Ni3AuAl2 [P4/mmm]; r2SCAN; average volume per atom: 12.4 Å³ per atom
Ba<sub>2</sub>Ag<sub>2</sub>SeS<sub>2</sub> [C2/m]; r2SCAN+rVV10; elastic stiffness constant C<sub>46</sub>: 0.2 GPa